Computed values

[rev-vdW-DF2] Heusler ZrNi2Ga(110), 6.4 Å film (remark: doubtful): average DOS within approximately ±0.2 eV of the Fermi level = 0.568 states/eV per atom
[PBEsol] BaNpP2O8 (C2/c), neutral vacancy on the O sublattice (site 3 of 4), 48-atom cell: total spin moment per cell = 12 μB, maximum local spin moment = 2.668 μB
[r2SCAN+D3(BJ)-ATM] Rh-Pt compound Rh3Pt (I4/mmm), (100) slab, 7.6 Å film: average DOS within approximately ±0.2 eV of the Fermi level = 1.697 states/eV per atom
[PBEsol] BaCaCdAsBi (Cmc21) (remark: doubtful: the gap is so narrow that the bands may be inverted): harmonic mean of the directional hole effective masses = 0.086 m₀
[vdW-DF3-opt1] Sr-Mg-Pt-Sn compound Sr2MgPt2Sn3 (Cm), (010) slab, 4.4 Å film: computed E_gap = 0.00 eV
[PBEsol] Ca-Mg-Rh compound CaMg4Rh (Pmma), neutral Mg-on-Ca antisite, 24-atom cell, from the pure elements: energy of formation = 0.71 eV
[PBEsol] Mg-Ni compound Mg5Ni (P4/mmm): bulk modulus K = 47 GPa
[PBEsol] SrMnTeO6(11-20) (P312), 5.1 Å film: electron affinity = 5.34 eV
[LDA] Fe-Pt-Co-Mn compound FePtCo2Mn8 (Pm) (remark: doubtful: it includes the strain energy of another functional's geometry): mixing enthalpy with respect to P21/m FeCoMn4 and P21/m PtCoMn4 = 2.352 meV/atom
[r2SCAN+D4] SiTe (Cmc21): formation energy from the elements = -0.02 eV/atom
[r²SCAN] BaPdRhGe2 (barium palladium rhodium germanide) (I-4m2), In replacing Pd, 1 in 5: cell parameter a = 4.297 Å, c lattice constant = 12.05 Å, mean dopant–neighbour distance over the 4 closest atoms = 2.630 Å, change in average atomic volume = 0.977 %
[WC] La3P2S (P-3m1), (11-20) surface, 10.5 Å film: vacuum work function = 2.55 eV
[PBEsol+DMFT] Fe-Pt compound Fe3Pt2 (I4/mmm), (101) slab, 7.9 Å film: highest long-lived on-site d-electron moment in the paramagnetic (PM) phase = 2.873 μB, max. instantaneous d moment = 3.019 μB
[PET-OMat-S (machine-learned potential)] MnTi2S4 (manganese titanium sulfide) (C2/m): bulk modulus K = 63 GPa
[PBEsol] CaPd6As4 (P-6m2), Si substituting for As (9-fold site), 1 in 12: average DOS within approximately ±0.4 eV of the Fermi level = 0.518 states/eV per atom
[r²SCAN] Nb4VC5 (niobium vanadium carbide) (C2/m), B replacing C (next to 4 Nb and 2 V), 1 in 15: cell parameter a = 10.40 Å, lattice constant b = 3.134 Å, c lattice constant = 7.680 Å, mean dopant–neighbour distance over the 6 closest atoms = 2.231 Å, change in average atomic volume = 0.482 %